Calculated properties

[ωB97M-V/SMD//B3LYP-D4] 2nd TS of W-O scission in WO3 wet etching (etchant HCl, water solvent, cluster model WO2(OH)-OWO2OH), 3 further explicit waters, etchant at 1 mol/L, its parts already together, a path on which the metal first binds the new group; at this point: H transfer: Wiberg bond index of the W–O bond to the leaving group = 0.30, q_IAO(central W) = 1.96 e, partial charge on the leaving oxygen from intrinsic atomic orbital analysis = -0.85 e
[ωB97M-V/SMD//B3LYP-D4] TS2 structure for aqueous-phase W–O scission of WO2(OH)-OWO2OH (a molecular model of WO3) by the HF2⁻ anion, 3 further explicit waters, etchant at 1 mol/L, a path on which the metal first binds the new group; at this point: W-F forms and H transfer: Wiberg bond index of the W–O bond to the leaving group = 0.78, q_IAO(central W) = 2.14 e, partial charge on the leaving oxygen from intrinsic atomic orbital analysis = -0.83 e
[ωB97M-V/SMD//B3LYP-D4] the transition state in the aqueous cleavage of the W-O bond of WO2(OH)-OWO2OH (a cluster model of WO3) by water, 3 further explicit waters, in pure water, hydrolysis; at this point: W-O breaks: Wiberg bond index of the W–O bond to the leaving group = 0.08, q_IAO(central W) = 2.13 e, partial charge on the leaving oxygen from intrinsic atomic orbital analysis = -0.80 e
[ωB97M-V/SMD//B3LYP-D4] first intermediate in the aqueous cleavage of the W-O bond of WO2(OH)-OWO2OH (a cluster model of WO3) by two HF, 3 further explicit waters, etchant at 1 mol/L, its parts already together, a path on which the metal first binds the new group; at this point: with the bond whole and a new group other than water on the metal: Wiberg bond index of the W–O bond to the leaving group = 0.66, q_IAO(central W) = 2.10 e, partial charge on the leaving oxygen from intrinsic atomic orbital analysis = -0.81 e, WBI of the newly formed W–F bond = 0.61
[ωB97M-V/SMD//B3LYP-D4] first TS of W-O cleavage (WO3 cluster model WO2(OH)-OWO2OH, etching species F⁻, aqueous), 3 further explicit waters, etchant at 1 mol/L, a path on which the metal first binds the new group; at this point: W-F forms and H transfer: Wiberg bond index of the W–O bond to the leaving group = 0.74, q_IAO(central W) = 2.10 e, partial charge on the leaving oxygen from intrinsic atomic orbital analysis = -0.85 e, W-F Wiberg bond order (forming bond) = 0.18